Calculated properties

Bi4Te4SO (space group P2/m); rev-vdW-DF2 (remark: doubtful: the cell and its end members may not have kept one structure); energy of mixing from Bi2Te2S and Bi2Te2O in the R-3m structure: 20.42 meV/atom